## half-Heusler ErNiSb (F-43m), Si substituting for Sb, 1 in 8
DFT-PBEsol results
density of states within about 0.4 eV of the Fermi level: 1.906 states/eV per atom
spin polarisation near the Fermi level: -79.48 %
net spin moment of the cell: 23.39 μB
largest spin moment on one atom: 2.679 μB

## LaScAl4 (C2/m, #12), neutral Sc vacancy, 36-atom supercell
DFT-HSE06 results
density of states within about 0.4 eV of the Fermi level: 0.437 states/eV per atom

## orthorhombic RuB2, substitutional Li impurity at the Ru site, 1 of 8 replaced
r²SCAN-L results
density of states within about 0.4 eV of the Fermi level: 0.248 states/eV per atom

## Y2Pt2Bi (P4/mbm, #127), substitutional Hf impurity at the Y site, 1 of 12 replaced
r²SCAN+SOC results
remark: doubtful
density of states within about 0.4 eV of the Fermi level: 0.405 states/eV per atom